DFT results

BaSeS (Cccm); r2SCAN + spin-orbit coupling; valence spin splitting: 0.00 meV; valence spin splitting coefficient α: 0.00 eV Å; conduction spin splitting: 0.00 meV; conduction spin splitting coefficient α: 0.00 eV Å